{"formula": "AgBi3", "sg": "#44", "xc": "rev-vdW-DF2", "crystal density [g/cm^3]": 10.53, "formation energy with respect to competing phases [meV per atom]": 122, "density of states at the Fermi level [per eV per atom]": 0.49}
{"formula": "B2Li2Se5", "sg": "#63", "xc": "r2SCAN+rVV10", "crystal density [g/cm^3]": 3.51, "formation energy with respect to competing phases [meV per atom]": 40, "cohesion energy [eV per atom]": 3.84}
{"formula": "C4Ta3Ti", "sg": "#221", "xc": "r2SCAN", "crystal density [g/cm^3]": 12.17, "cohesion energy [eV per atom]": 8.19, "density of states at the Fermi level [per eV per atom]": 0.286}
{"formula": "AgBaHoS3", "sg": "#12", "xc": "HSE06+D3", "crystal density [g/cm^3]": 6.00, "formation energy with respect to competing phases [meV per atom]": 0}
{"formula": "TcFeSi", "sg": "P3m1", "xc": "r2SCAN", "crystal density [g/cm^3]": 8.14, "formation energy with respect to competing phases [meV per atom]": 61, "cohesion energy [eV per atom]": 5.49, "density of states at the Fermi level [per eV per atom]": 0.59}
{"formula": "CrPt4Rh4", "sg": "#139", "xc": "r2SCAN", "crystal density [g/cm^3]": 16.02, "formation energy with respect to competing phases [meV per atom]": 4, "cohesion energy [eV per atom]": 5.46, "density of states at the Fermi level [per eV per atom]": 1.06}
{"formula": "ILa5Te4", "sg": "#166", "xc": "r2SCAN", "crystal density [g/cm^3]": 6.46, "formation energy with respect to competing phases [meV per atom]": 30, "cohesion energy [eV per atom]": 4.69, "density of states at the Fermi level [per eV per atom]": 0.67}
{"formula": "MnSe6Ta2", "sg": "#12", "xc": "r2SCAN+rVV10", "crystal density [g/cm^3]": 7.44, "formation energy with respect to competing phases [meV per atom]": 30, "cohesion energy [eV per atom]": 4.84, "density of states at the Fermi level [per eV per atom]": 0.39}
{"formula": "IrMoTa2", "sg": "#131", "xc": "r2SCAN", "crystal density [g/cm^3]": 16.43, "formation energy with respect to competing phases [meV per atom]": 101, "cohesion energy [eV per atom]": 7.54, "density of states at the Fermi level [per eV per atom]": 0.94}
{"formula": "Ba7Cu24SnO32", "sg": "Fmm2", "xc": "r2SCAN+U", "crystal density [g/cm^3]": 5.40, "formation energy with respect to competing phases [meV per atom]": 75}
{"formula": "layered LiMoO2", "sg": "#166", "xc": "r2SCAN", "crystal density [g/cm^3]": 6.29, "formation energy with respect to competing phases [meV per atom]": 103, "cohesion energy [eV per atom]": 5.21, "density of states at the Fermi level [per eV per atom]": 0.23}
{"formula": "GeScV", "sg": "#139", "xc": "r2SCAN", "crystal density [g/cm^3]": 5.26, "formation energy with respect to competing phases [meV per atom]": -20, "cohesion energy [eV per atom]": 4.90, "density of states at the Fermi level [per eV per atom]": 0.46}
{"formula": "ErMn2O5", "sg": "#55", "xc": "r2SCAN", "crystal density [g/cm^3]": 6.96, "formation energy with respect to competing phases [meV per atom]": -50, "measured": "density = 6.81 g/cm³ (X-ray)"}
{"formula": "GeO8Pb6", "sg": "#216", "xc": "r2SCAN+rVV10", "crystal density [g/cm^3]": 7.80, "formation energy with respect to competing phases [meV per atom]": 26, "cohesion energy [eV per atom]": 4.42}
{"formula": "As12Be8FeP4Si7", "sg": "#1", "xc": "r2SCAN", "crystal density [g/cm^3]": 3.80, "formation energy with respect to competing phases [meV per atom]": 54, "cohesion energy [eV per atom]": 3.89, "density of states at the Fermi level [per eV per atom]": 0.06}
{"formula": "As3Ga4P", "sg": "#215", "xc": "r2SCAN", "crystal density [g/cm^3]": 5.03, "formation energy with respect to competing phases [meV per atom]": 5, "cohesion energy [eV per atom]": 3.39}
{"formula": "BiCY3", "sg": "#221", "xc": "r2SCAN", "crystal density [g/cm^3]": 6.82, "formation energy with respect to competing phases [meV per atom]": 22, "cohesion energy [eV per atom]": 5.14, "density of states at the Fermi level [per eV per atom]": 0.59}
{"formula": "InMg2O6Sb", "sg": "#146", "xc": "r2SCAN", "crystal density [g/cm^3]": 5.65, "formation energy with respect to competing phases [meV per atom]": -3, "cohesion energy [eV per atom]": 4.79, "measured": "InMg2O6Sb (rhombohedral Mg3TeO6 type, R-3): density = 5.43 g/cm³ (X-ray density)"}
{"formula": "IrSi16Y15", "sg": "#35", "xc": "r2SCAN", "crystal density [g/cm^3]": 4.82, "formation energy with respect to competing phases [meV per atom]": 109, "cohesion energy [eV per atom]": 5.31, "density of states at the Fermi level [per eV per atom]": 0.57}
{"formula": "Pb2Te3Tl2", "sg": "#15", "xc": "r2SCAN+rVV10", "crystal density [g/cm^3]": 7.86, "formation energy with respect to competing phases [meV per atom]": 84, "cohesion energy [eV per atom]": 2.96}
{"formula": "anti-Ruddlesden-Popper Ca4OP2", "xc": "r2SCAN+rVV10", "crystal density [g/cm^3]": 2.64, "cohesion energy [eV per atom]": 4.62}
{"formula": "half-Heusler MgPtSb", "sg": "#216", "xc": "r2SCAN", "crystal density [g/cm^3]": 9.09, "formation energy with respect to competing phases [meV per atom]": -101, "cohesion energy [eV per atom]": 4.10, "density of states at the Fermi level [per eV per atom]": 0.40}
{"formula": "BaCaTi2O6", "sg": "Pmm2", "xc": "r2SCAN", "crystal density [g/cm^3]": 4.95, "formation energy with respect to competing phases [meV per atom]": 30, "cohesion energy [eV per atom]": 6.45}
{"formula": "orthorhombic bismuth metasilicate", "sg": "#36", "xc": "r2SCAN", "crystal density [g/cm^3]": 7.82, "formation energy with respect to competing phases [meV per atom]": 11, "cohesion energy [eV per atom]": 4.91}
{"formula": "Cu2InAlSeS3", "sg": "P1", "xc": "r2SCAN", "crystal density [g/cm^3]": 4.50, "formation energy with respect to competing phases [meV per atom]": 26, "cohesion energy [eV per atom]": 3.90}
{"formula": "CrGeTe3", "sg": "R-3", "xc": "r2SCAN", "crystal density [g/cm^3]": 5.65, "formation energy with respect to competing phases [meV per atom]": -53, "cohesion energy [eV per atom]": 3.15, "measured": "density = 6.091 g/cm³ (trigonal, 293 K, calculated from X-ray cell)"}
{"formula": "Pb2Ir2O7", "sg": "Fd-3m", "xc": "r2SCAN", "crystal density [g/cm^3]": 11.16, "formation energy with respect to competing phases [meV per atom]": -25, "cohesion energy [eV per atom]": 4.72}
{"formula": "Ag2GaTe3", "sg": "#9", "xc": "r2SCAN+rVV10", "crystal density [g/cm^3]": 6.11, "formation energy with respect to competing phases [meV per atom]": 49, "cohesion energy [eV per atom]": 2.97, "density of states at the Fermi level [per eV per atom]": 0.49}
{"formula": "Al16Ba7HoO32", "sg": "#1", "xc": "r2SCAN0", "crystal density [g/cm^3]": 4.23, "formation energy with respect to competing phases [meV per atom]": 50}
{"formula": "AsGePZn", "sg": "#24", "xc": "r2SCAN", "crystal density [g/cm^3]": 4.78, "formation energy with respect to competing phases [meV per atom]": 7, "cohesion energy [eV per atom]": 3.15}
{"formula": "Ag16Cd7O32Si8V", "sg": "#1", "xc": "r2SCAN", "crystal density [g/cm^3]": 6.33, "formation energy with respect to competing phases [meV per atom]": 120, "cohesion energy [eV per atom]": 4.42, "density of states at the Fermi level [per eV per atom]": 0.04}
{"formula": "MoO6Y3", "sg": "#148", "xc": "r2SCAN+U", "crystal density [g/cm^3]": 5.35, "formation energy with respect to competing phases [meV per atom]": -6}